Simulation summary

Calculations on Sc2Pt4SnSi (Amm2) with DFT (r2SCAN) yield a mean Sc Bader volume of 10.4 Å^3, a mean Pt Bader volume of 22.2 Å^3, a mean Sn Bader volume of 16.9 Å^3 and a mean Si Bader volume of 11.6 Å^3. Calculations on Cs2SrCu2I6 (C2/m) with r²SCAN+rVV10 yield a mean Cs Bader volume of 43.3 Å^3, a mean Sr Bader volume of 20.1 Å^3, a mean Cu Bader volume of 17.2 Å^3 and a mean I Bader volume of 53.2 Å^3.